{"compound": "Co", "space_group": "Fm3̄m", "system": "Ti_Co-N_i pair, 108-site cell, d_pair = 3.92 Å, 1 host neighbor in common, CN(N–Co) = 6", "method": "r2SCAN", "μ(Ti) [μ_B]": 0.71, "μ(N) [μ_B]": 0.04}